Calculated properties

[DFT (r2SCAN)] TaAl₃ in I4/mmm, #139, D022 structure, in tension along [001], other stresses relaxed: transverse strain (perpendicular to the load and to [100], at 1% tensile strain) = -0.2 %, transverse strain (perpendicular to the load and to [100], at 2.5% tensile strain) = -0.4 %, transverse strain (perpendicular to the load and to [100], at 5% tensile strain) = -0.6 %, transverse strain (perpendicular to the load and to [100], at 7.5% tensile strain) = -0.9 %, transverse strain (perpendicular to the load and to [100], at 10% tensile strain) = -1.1 %, transverse strain (perpendicular to the load and to [100], at 12.5% tensile strain) = -1.2 %
[DFT (r2SCAN)] MoSi₂ in I4/mmm, #139, C11b crystal, pulled along [100], hydrostatic confining pressure held at 8 GPa, other stresses relaxed, stress and strain exclude the hydrostatic preload (remark: past the first instability in r2SCAN): transverse strain (perpendicular to the load and to [010], at 15% tensile strain) = -1.7 %, transverse strain (perpendicular to the load and to [010], at 16% tensile strain) = -1.8 %, transverse strain (perpendicular to the load and to [010], at 17.5% tensile strain) = -1.9 %, transverse strain (perpendicular to the load and to [010], at 20% tensile strain) = -1.7 %
[DFT (r2SCAN)] BaTiO₃ in P4mm, #99, tetragonal perovskite structure, in tension along [001], other stresses relaxed (remark: in r2SCAN the structure is unstable, or nearly so, even before it's strained; the structure may change to another form before the highest stress): transverse strain (perpendicular to the load and to [100], at 12.5% tensile strain) = -2.4 %, transverse strain (perpendicular to the load and to [100], at 15% tensile strain) = -2.8 %, transverse strain (perpendicular to the load and to [100], at 17.5% tensile strain) = -3.3 %, transverse strain (perpendicular to the load and to [100], at 20% tensile strain) = -3.7 %, transverse strain (perpendicular to the load and to [100], at 22.5% tensile strain) = -4.2 %, transverse strain (perpendicular to the load and to [100], at 25% tensile strain) = -4.6 %
[DFT (r2SCAN)] AlN in P6₃mc, #186, ordered Ga-for-Al substitution (1 per 6 Al sites), B4 parent lattice, cell formula Al₅GaN₆, cell symmetry P31m, total charge 0, tensile axis [0001], uniaxial stress conditions: transverse strain (along [2-1-10], at 15% tensile strain) = -1.3 %, transverse strain (along [2-1-10], at 16.2% tensile strain) = -1.2 %, transverse strain (along [2-1-10], at 17.5% tensile strain) = -0.9 %
[DFT (r2SCAN)] Au in Fm-3m, #225, under [110] uniaxial tensile stress: transverse strain (along [001], at 7.5% tensile strain) = -6.0 %
[DFT-PBEsol] Ni in Fm-3m, in tension along [110], other stresses relaxed: transverse strain (perpendicular to the load and to [001], at 1% tensile strain) = 0.0 %, transverse strain (perpendicular to the load and to [001], at 2.5% tensile strain) = 0.0 %, transverse strain (perpendicular to the load and to [001], at 5% tensile strain) = 0.1 %, transverse strain (perpendicular to the load and to [001], at 6.2% tensile strain) = 0.1 %, transverse strain (perpendicular to the load and to [001], at 7.5% tensile strain) = 0.1 %, transverse strain (perpendicular to the load and to [001], at 8.5% tensile strain) = 0.1 %
[DFT (r2SCAN)] Ir in Fm-3m, #225, under [221] uniaxial tensile stress: transverse strain (along [1-10], at 1% tensile strain) = -0.1 %, transverse strain (along [1-10], at 2.5% tensile strain) = -0.3 %, transverse strain (along [1-10], at 5% tensile strain) = -0.7 %
[DFT (r2SCAN)] CoAl in Pm-3m, #221, under [111] uniaxial tensile stress (remark: run without spin, though a magnetic state lies lower at the highest stress): transverse strain (perpendicular to the load and to [1-10], at 30% tensile strain) = -5.3 %, transverse strain (perpendicular to the load and to [1-10], at 32.5% tensile strain) = -5.7 %
[DFT (r2SCAN)] CoSi₂ in Fm-3m, #225, fluorite lattice, pulled along [210], free to deform laterally and in shear (remark: past the first instability in r2SCAN): transverse strain (perpendicular to the load and to [001], at 12.5% tensile strain) = -2.4 %, transverse strain (perpendicular to the load and to [001], at 15% tensile strain) = -2.9 %, transverse strain (perpendicular to the load and to [001], at 17.5% tensile strain) = -3.3 %, transverse strain (perpendicular to the load and to [001], at 20% tensile strain) = -3.7 %, transverse strain (perpendicular to the load and to [001], at 22.5% tensile strain) = -4.0 %, transverse strain (perpendicular to the load and to [001], at 25% tensile strain) = -4.4 %
[DFT (r2SCAN)] Ru₂Al₃ in I4/mmm, #139, Os₂Al₃-type, uniaxial tension along [100], other stress components relaxed: transverse strain (perpendicular to the load and to [010], at 1% tensile strain) = -0.3 %, transverse strain (perpendicular to the load and to [010], at 2.5% tensile strain) = -0.7 %, transverse strain (perpendicular to the load and to [010], at 5% tensile strain) = -1.4 %, transverse strain (perpendicular to the load and to [010], at 7.5% tensile strain) = -2.0 %, transverse strain (perpendicular to the load and to [010], at 10% tensile strain) = -2.6 %, transverse strain (perpendicular to the load and to [010], at 12.5% tensile strain) = -3.1 %
[DFT (r2SCAN)] Si in Fd-3m, #227, ordered In-for-Si substitution (1 per 16 Si sites), charge-neutral Si₁₅In cell with F-43m symmetry, under [111] uniaxial tensile stress, remaining stresses zero: transverse strain (perpendicular to the load and to [1-10], at 15% tensile strain) = -2.2 %, transverse strain (perpendicular to the load and to [1-10], at 17.5% tensile strain) = -2.5 %, transverse strain (perpendicular to the load and to [1-10], at 18.8% tensile strain) = -2.7 %, transverse strain (perpendicular to the load and to [1-10], at 20% tensile strain) = -3.1 %
[DFT (r2SCAN)] Cu in Fm-3m, #225, compression ∥ [100], all other σ_ij = 0: transverse strain (along [010], at 8% compressive strain) = 4.0 %, transverse strain (along [010], at 8.3% compressive strain) = 4.2 %, transverse strain (along [010], at 8.6% compressive strain) = 4.4 %, transverse strain (along [010], at 10% compressive strain) = 5.2 %, transverse strain (along [010], at 12% compressive strain) = 6.5 %
[DFT (r2SCAN)] SrTiO₃ in Pm-3m, #221, cubic perovskite structure, in tension along [100], other stresses relaxed (remark: in r2SCAN the structure is unstable, or nearly so, even before it's strained): transverse strain (perpendicular to the load and to [010], at 1% tensile strain) = -0.2 %, transverse strain (perpendicular to the load and to [010], at 2.5% tensile strain) = -0.6 %, transverse strain (perpendicular to the load and to [010], at 5% tensile strain) = -1.1 %, transverse strain (perpendicular to the load and to [010], at 7.5% tensile strain) = -1.5 %, transverse strain (perpendicular to the load and to [010], at 10% tensile strain) = -1.9 %, transverse strain (perpendicular to the load and to [010], at 12.5% tensile strain) = -2.3 %
[DFT (r2SCAN)] Rh in Fm-3m, #225, relaxed [111] tensile loading at a fixed hydrostatic pressure of 8 GPa, with the pressurized crystal as the stress and strain reference (remark: run without spin, though a magnetic state lies lower at the highest stress; past the first instability in r2SCAN): transverse strain (perpendicular to the load and to [1-10], at 25% tensile strain) = -3.4 %, transverse strain (perpendicular to the load and to [1-10], at 27.5% tensile strain) = -3.7 %
[DFT (r2SCAN)] Mo in Im-3m, #229, under [221] uniaxial tensile stress: transverse strain (along [1-10], at 1% tensile strain) = -0.4 %, transverse strain (along [1-10], at 2.5% tensile strain) = -1.0 %, transverse strain (along [1-10], at 5% tensile strain) = -1.8 %, transverse strain (along [1-10], at 7.5% tensile strain) = -2.4 %, transverse strain (along [1-10], at 10% tensile strain) = -3.1 %, transverse strain (along [1-10], at 12.5% tensile strain) = -3.7 %
[DFT (r2SCAN)] HfO₂ in P2₁/c, #14, baddeleyite lattice, a < b < c, β = 100°, stretched along [100], other σ_ij = 0: transverse strain (along [010], at 11.2% tensile strain) = -3.2 %, transverse strain (along [010], at 11.6% tensile strain) = -3.4 %
[DFT (r2SCAN)] C in Fd-3m, #227, compression ∥ [111], all other σ_ij = 0: transverse strain (along [1-10], at 0.8% compressive strain) = 0.0 %, transverse strain (along [1-10], at 2% compressive strain) = 0.1 %, transverse strain (along [1-10], at 4% compressive strain) = 0.2 %, transverse strain (along [1-10], at 6% compressive strain) = 0.4 %, transverse strain (along [1-10], at 8% compressive strain) = 0.5 %, transverse strain (along [1-10], at 10% compressive strain) = 0.7 %
[DFT (r2SCAN)] AuAl₂ in Fm-3m, #225, fluorite lattice, pulled along [100], free to deform laterally and in shear (remark: past the first instability in r2SCAN): transverse strain (along [010], at 32.5% tensile strain) = -8.7 %, transverse strain (along [010], at 35% tensile strain) = -9.1 %, transverse strain (along [010], at 37.5% tensile strain) = -9.5 %, transverse strain (along [010], at 40% tensile strain) = -10.0 %
[DFT (r2SCAN)] InP in F-43m, #216, under [110] uniaxial tensile stress: transverse strain (along [001], at 1% tensile strain) = -0.6 %, transverse strain (along [001], at 2.5% tensile strain) = -1.4 %, transverse strain (along [001], at 5% tensile strain) = -2.8 %, transverse strain (along [001], at 7.5% tensile strain) = -4.4 %, transverse strain (along [001], at 10% tensile strain) = -5.9 %, transverse strain (along [001], at 12.5% tensile strain) = -7.6 %
[DFT (r2SCAN)] W in Im-3m, #229, relaxed [111] tensile loading at a fixed hydrostatic pressure of 4 GPa, with the pressurized crystal as the stress and strain reference: transverse strain (along [1-10], at 30% tensile strain) = -7.1 %
[DFT (r2SCAN)] TaN in Fm-3m, #225, under [110] uniaxial tensile stress (remark: in r2SCAN the structure is unstable, or nearly so, even before it's strained): transverse strain (along [001], at 7.5% tensile strain) = -0.8 %
[DFT (r2SCAN)] CeO2 in Fm-3m, fluorite-type structure, in tension along [111], other stresses relaxed: transverse strain (along [1-10], at 1% tensile strain) = -0.4 %, transverse strain (along [1-10], at 2.5% tensile strain) = -0.9 %, transverse strain (along [1-10], at 5% tensile strain) = -1.6 %, transverse strain (along [1-10], at 7.5% tensile strain) = -2.3 %, transverse strain (along [1-10], at 10% tensile strain) = -2.8 %, transverse strain (along [1-10], at 12.5% tensile strain) = -3.3 %
[DFT (r2SCAN)] NiAl in Pm-3m, #221, compression ∥ [111], all other σ_ij = 0 (remark: past the first instability in r2SCAN): transverse strain (perpendicular to the load and to [1-10], at 24% compressive strain) = 5.4 %, transverse strain (perpendicular to the load and to [1-10], at 26% compressive strain) = 6.0 %, transverse strain (perpendicular to the load and to [1-10], at 28% compressive strain) = 6.8 %, transverse strain (perpendicular to the load and to [1-10], at 30% compressive strain) = 7.5 %
[DFT (r2SCAN)] Ta in Im-3m, #229, under [221] uniaxial tensile stress: transverse strain (perpendicular to the load and to [1-10], at 15% tensile strain) = -6.0 %, transverse strain (perpendicular to the load and to [1-10], at 17.5% tensile strain) = -6.8 %, transverse strain (perpendicular to the load and to [1-10], at 20% tensile strain) = -7.7 %